Simulation summary

## c-Si, substitutional vanadium atom, spin magnetic moments of 1 and 2 μB in charge states 0 and -1, respectively
r²SCAN + one-dimensional multiphonon theory with HSE06 coupling results
remark: the spin is unsure; other routes probably dominate; such values missed their lab check badly, and real capture can be far faster
σ_p (direct multiphonon, 300 K, q = -1): 1.7e-19 cm²